Ba4AsBrCl4 (Cm) by optB86b-vdW (remark: doubtful: it includes the strain energy of another functional's geometry) -> Ba4AsBr5–Ba4AsCl5 mixing energy (Immm endmembers as reference) 2.780 meV per atom